Calculated properties

GeSi3O8 (P321), P321 order with 12% unlike pairs / HSE06 (remark: doubtful: it includes the strain energy of another functional's geometry) / energy difference ΔE with respect to the P3 ordered configuration: -4.894 meV per atom